DFT results

With LDA, we obtain for scandium-doped wurtzite GaN (16.7% of cation sites) with dopants filling consecutive basal planes in turn (Ga40Sc8N48 supercell, cell shape and volume relaxed to zero stress) (remark: not checked against measurements) a thickness-mode electromechanical coupling coefficient kt² of 2.2 %. With GGA-PBEsol, we obtain for wurtzite GaN with Li on 4.17% of the cation sites and Zr on 8.33% of the cation sites (stress-free, one quasi-random Ga42Zr4Li2N48 cell) (remark: not checked against measurements) a thickness-mode electromechanical coupling coefficient kt² of 3.1 %. Calculations on wurtzite AlN with 25% Zn and 12.5% Ta on the cation sublattice (fully relaxed, single Al30Zn12Ta6N48 SQS) with r²SCAN (remark: the same calculation in r2SCAN+rVV10 missed its lab check) yield a thickness-mode electromechanical coupling coefficient kt² of 7.9 %. With GGA-PBEsol, we obtain for wurtzite GaN with Zn on 16.7% of the cation sites and Si on 16.7% of the cation sites (stress-free, one quasi-random Ga32Zn8Si8N48 cell) (remark: not checked against measurements) a thickness-mode electromechanical coupling coefficient kt² of 1.3 %. Calculations on wurtzite GaN with 4.17% Ca and 2.08% Ta on the cation sublattice (fully relaxed, single Ga45Ca2TaN48 SQS) with LDA (remark: not checked against measurements) yield a thickness-mode electromechanical coupling coefficient kt² of 2.2 %. Calculations on wurtzite AlN with Mg on 18.8% of the cation sites and compensating vacancies on 6.25% of the N sites (stress-free, one quasi-random Al39Mg9N45 cell) with LDA (remark: the same calculation in r2SCAN+rVV10 missed its lab check) yield a thickness-mode electromechanical coupling coefficient kt² of 16.1 %. With GGA-PBEsol, we obtain for wurtzite AlN with 4.17% Ca and 2.08% V on the cation sublattice (fully relaxed, single Al45Ca2VN48 SQS) (remark: the same calculation in r2SCAN+rVV10 missed its lab check) a thickness-mode electromechanical coupling coefficient kt² of 8.1 %. Calculations on wurtzite AlN with 8.33% Mg and 8.33% Hf on the cation sublattice ((0001) growth plane, +1% biaxial strain, disorder represented by a single quasi-random Al40Mg4Hf4N48 supercell) with LDA (remark: the same calculation in r2SCAN+rVV10 missed its lab check) yield a thickness-mode electromechanical coupling coefficient kt² of 17.0 %. Calculations on wurtzite GaN with La on 16.7% of the cation sites ((0001) film at +2% biaxial strain, one quasi-random Ga40La8N48 cell) with r²SCAN (remark: not checked against measurements) yield a thickness-mode electromechanical coupling coefficient kt² of 3.3 %. Calculations on wurtzite AlN with 16.7% Zn and 16.7% Hf on the cation sublattice ((0001) growth plane, 0% biaxial strain, disorder represented by a single quasi-random Al32Zn8Hf8N48 supercell) with r²SCAN (remark: the same calculation in r2SCAN+rVV10 missed its lab check) yield a thickness-mode electromechanical coupling coefficient kt² of 11.9 %. Calculations on Lu-doped wurtzite GaN with Lu on 33.3% of cation sites ((0001) growth plane, +1% biaxial strain, disorder represented by a single quasi-random Ga32Lu16N48 supercell) with r²SCAN+rVV10 (remark: not checked against measurements) yield a thickness-mode electromechanical coupling coefficient kt² of 14.2 %. With r²SCAN+rVV10, we obtain for w-ZnO ((0001) thin film under 0% biaxial strain) (remark: not checked against measurements) a thickness-mode electromechanical coupling coefficient kt² of 8.6 %.